Simulation summary

When tetragonal Ag2 O5 Ru1 in I4mm is calculated with r2SCAN+D3(BJ), the unit cell dimension a is 6.011 Å, the unit-cell parameter c is 6.446 Å, the ρ_calc is 5.658 g/cm3, the average nearest-neighbour interatomic distance is 1.892 Å and the average distance d_avg from Ag to the 4 nearest atoms is 2.160 Å.
We ran GGA-PBEsol on the (110) surface of ThCl4 in I41/a (9.1 Å film) and found that its VBM depth below vacuum is 8.3 eV.
We ran HSE on Ga substituting for Al (site 3 of 5) in Mo2PtAl9 in R3 (1 in 36) (remark: doubtful: the cells may differ in a second way, such as a distortion that only some of them made, so their differences needn't come from the stated change) and found that its substitution energy is 0.2 eV.
When a neutral Ni vacancy (site 2 of 3) in IrPd3Ni4Si8 in Cm (32-atom cell) is calculated with HISS, the density of states within about 0.4 eV of the Fermi energy is 0.223 states/eV per atom.
When Ba(Sr) in alpha-ThSi2-type strontium disilicide (1 of 10 replaced) is calculated with r2SCAN+SOC, the substitution energy is 0.2 eV.
We ran mBEEF on the (100) surface of Gd2S3-type scandium(III) oxide (film thickness 8.4 Å) (remark: doubtful: it includes the strain energy of another functional's geometry) and found that its surface energy σ is 0.7 J/m².
We ran DFT-LDA on v(Cr)⁰ in tetragonal C1 Ce1 Cr2 Si2 in P4/mmm (supercell size: 24 atoms, reference: pure elements) (remark: doubtful: it includes the strain energy of another functional's geometry) and found that its formation energy E_f is 2.7 eV.
When Nb substituting for Ni in hcp Ni in P63/mmc (1 in 36) is calculated with GGA-PBEsol, the density of states within about 0.4 eV of the Fermi energy is 1.572 states/eV per atom, the spin polarization near the Fermi level is -61.04 % and the maximum local spin moment is 0.678 μB.
When v(Pd)⁰ (site 3 of 3) in triclinic In4 Pd5 Pt4 in P1̄ (26-atom host supercell) is calculated with HSE, the density of states within about 0.4 eV of the Fermi energy is 0.329 states/eV per atom.
We ran r²SCAN on orthorhombic Al4 As1 Cu2 P1 Se4 in C222 and found that its ρ_calc is 4.207 g/cm3, its average nearest-neighbour interatomic distance is 2.396 Å, its unit cell dimension a is 5.548 Å, its unit-cell parameter b is 16.84 Å, its unit-cell parameter c is 5.549 Å and its average distance d_avg from As to the 4 nearest atoms is 2.434 Å.
When the (100) surface of tetragonal Co4 Ni1 Pt4 in I4/mmm (film thickness 7.9 Å) is calculated with PBEsol+SOC, the surface energy σ is 2.5 J/m².
When an atomically thin sheet of Ni1 Pd1 Ta1 Te3 is calculated with r²SCAN (remark: doubtful), the density of states within about 0.4 eV of the Fermi energy is 0.404 states/eV per atom.